Calculated properties

| Formula | Space group | Functional | Result |
|---|---|---|---|
| cubic lithium nickel oxide LiNi3O4 | Pm-3m | derived from r²SCAN+U and from harmonic phonons (PBEsol) | harmonic volumetric specific heat at 298 K calculated with PBEsol 3.97 MJ/(m³·K) |
| orthorhombic intermetallic LiYCu2Al2 | Cmmm | DFT (PBEsol) | line resistivity at 8 nm linewidth and 300 K (square cross-section) 23.2 uOhm cm |